zircon (ZrSiO4), silicon-site antimony / DD-RSH-CAM (remark: this charge state isn't settled) / r_min(Sb–O), charge state q = -4 2.08 angstrom / distance of the Sb atom from the lattice site, charge -4 0.87 angstrom / r_min(Sb–O), charge state q = -5 2.10 angstrom / distance of the Sb atom from the lattice site, charge -5 0.94 angstrom